* Ca2ZrO4 in Pbam, interstitial S: the study of a defect (r²SCAN, against HSE06's band edges) E_f(defect) at EF = (EV + EC)/2 for the most favorable chemical potentials 3.73 eV, formation energy of the interstitial with the Fermi level at midgap, referenced to the pure element 2.94 eV
* Zn8Se7S in F-43m, Ag on Zn's site: the study of a defect (r²SCAN, against HSE06's band edges, with one trapped carrier's self-interaction removed) E_f(defect) at EF = (EV + EC)/2 for the most favorable chemical potentials 0.20 eV, defect formation energy E_f (most stable site, EF at mid-gap, growth conditions favoring the defect) 0.20 eV
* Cd4SeS3 in Pmn21, interstitial Cu: the study of a defect (r²SCAN, against HSE06's band edges) E_f(defect) at EF = (EV + EC)/2 for the most favorable chemical potentials 0.62 eV, formation energy of the interstitial with the Fermi level at midgap, referenced to the pure element 0.62 eV
* Ba3TaAs3O in Pnma, Ru dopant on a Ta site: the study of a defect (r²SCAN+rVV10, against HSE06's band edges) E_f(defect) at EF = (EV + EC)/2 for the most favorable chemical potentials 2.78 eV, defect formation energy E_f (most stable site, EF at mid-gap, growth conditions favoring the defect) 2.78 eV
* Hf2(CN2)N2 in P-3m1, In dopant on a Hf site: the study of a defect (r²SCAN, against HSE06's band edges) E_f(defect) at EF = (EV + EC)/2 for the most favorable chemical potentials 1.56 eV
* bixbyite indium oxide, interstitial Ag: the study of a defect (r²SCAN, against HSE06's band edges) E_f(defect) at EF = (EV + EC)/2 for the most favorable chemical potentials 2.31 eV, formation energy of the interstitial with the Fermi level at midgap, referenced to the pure element 2.31 eV
* MgBeSn2P4 in I-4, Ti dopant on a Sn site: the study of a defect (r²SCAN, against HSE06's band edges) E_f(defect) at EF = (EV + EC)/2 for the most favorable chemical potentials 1.58 eV, defect formation energy E_f (most stable site, EF at mid-gap, growth conditions favoring the defect) 1.58 eV
* Bi2Se2S in Pnma, Cl dopant on a S site: the study of a defect (r²SCAN+rVV10, against HSE06's band edges) E_f(defect) at EF = (EV + EC)/2 for the most favorable chemical potentials -0.26 eV
* β-aluminum fluoride, interstitial Cu: the study of a defect (r²SCAN, against HSE06's band edges) E_f(defect) at EF = (EV + EC)/2 for the most favorable chemical potentials 2.10 eV, formation energy of the interstitial with the Fermi level at midgap, referenced to the pure element 2.10 eV
* alumotantite (aluminum tantalate), Al monovacancy: the study of a defect (r²SCAN, against HSE06's band edges) E_f(defect) at EF = (EV + EC)/2 for the most favorable chemical potentials 1.94 eV, defect formation energy E_f (most stable site, EF at mid-gap, growth conditions favoring the defect) 1.94 eV
* MgMo2O7 in P21/c, interstitial Cl: the study of a defect (r²SCAN, against HSE06's band edges) E_f(defect) at EF = (EV + EC)/2 for the most favorable chemical potentials 2.35 eV, formation energy of the interstitial with the Fermi level at midgap, referenced to the pure element 1.15 eV
* Ga2Al4O9 in P-3c1, interstitial Ag: the study of a defect (r²SCAN, against HSE06's band edges) E_f(defect) at EF = (EV + EC)/2 for the most favorable chemical potentials 7.60 eV, formation energy of the interstitial with the Fermi level at midgap, referenced to the pure element 7.60 eV
* Bi2Mg4O9 in P-3c1, interstitial Cl: the study of a defect (r²SCAN, against HSE06's band edges) E_f(defect) at EF = (EV + EC)/2 for the most favorable chemical potentials 4.72 eV, Cl_i formation energy (EF at midgap, elemental Cl reference) 3.52 eV
* antifluorite lithium selenide in Fm-3m, interstitial H: the study of a defect (r²SCAN, against HSE06's band edges) E_f(defect) at EF = (EV + EC)/2 for the most favorable chemical potentials 2.41 eV
* TbCuW2O8 in P-1, interstitial Co: the study of a defect (r²SCAN, against HSE06's band edges) E_f(defect) at EF = (EV + EC)/2 for the most favorable chemical potentials 2.46 eV, formation energy of the interstitial with the Fermi level at midgap, referenced to the pure element 1.10 eV
* Ruddlesden-Popper Sr2TiO4 in I4/mmm, Sb on Ti's site: the study of a defect (r²SCAN, against HSE06's band edges) E_f(defect) at EF = (EV + EC)/2 for the most favorable chemical potentials -1.02 eV, defect formation energy E_f (most stable site, EF at mid-gap, growth conditions favoring the defect) -1.02 eV
* BN in F-43m, B on N's site: the study of a defect (r²SCAN, against HSE06's band edges, with one trapped carrier's self-interaction removed) E_f(defect) at EF = (EV + EC)/2 for the most favorable chemical potentials 5.13 eV
* lanthanum heptatantalate in P-6c2, interstitial Cl: the study of a defect (r²SCAN, against HSE06's band edges) E_f(defect) at EF = (EV + EC)/2 for the most favorable chemical potentials 1.82 eV, Cl_i formation energy (EF at midgap, elemental Cl reference) 0.62 eV
* indium gallium zinc oxide in R3m, Mg dopant on a Ga site: the study of a defect (r²SCAN, against HSE06's band edges, with one trapped carrier's self-interaction removed) E_f(defect) at EF = (EV + EC)/2 for the most favorable chemical potentials 0.71 eV
* SrCa2O3 in P-3m1, interstitial Cl: the study of a defect (r²SCAN, against HSE06's band edges) E_f(defect) at EF = (EV + EC)/2 for the most favorable chemical potentials 5.20 eV, formation energy of the interstitial with the Fermi level at midgap, referenced to the pure element 3.25 eV
* MgGa2GeN4 in I-42m, interstitial Co: the study of a defect (r²SCAN, against HSE06's band edges) E_f(defect) at EF = (EV + EC)/2 for the most favorable chemical potentials 4.19 eV, formation energy of the interstitial with the Fermi level at midgap, referenced to the pure element 4.01 eV
* In2AlP3 in I-4m2, Sr dopant on an In site: the study of a defect (r²SCAN, against HSE06's band edges, with one trapped carrier's self-interaction removed) E_f(defect) at EF = (EV + EC)/2 for the most favorable chemical potentials 2.07 eV, defect formation energy E_f (most stable site, EF at mid-gap, growth conditions favoring the defect) 2.07 eV
* ZnIn4P4S in R3m, Fe dopant on an In site: the study of a defect (r²SCAN+rVV10, against HSE06's band edges) E_f(defect) at EF = (EV + EC)/2 for the most favorable chemical potentials 1.29 eV
* palladium(II) selenide in P42/mbc, interstitial N: the study of a defect (r²SCAN, against HSE06's band edges) E_f(defect) at EF = (EV + EC)/2 for the most favorable chemical potentials 4.06 eV, formation energy of the interstitial with the Fermi level at midgap, referenced to the pure element 3.03 eV